Computed values

Calculations on orthorhombic Fe5Co2Ni (Cmm2, #35) (-2% uniaxial deformation along [100]) with DFT-PBEsol yield a unit-cell edge length a of 2.754 Å, a unit-cell parameter b of 3.961 Å, a lattice parameter c of 15.88 Å, a volumetric mass density of 8.736 g/cm3, a mean nearest-neighbour distance of 2.408 Å and a d_min(Fe–first shell) of 2.403 Å.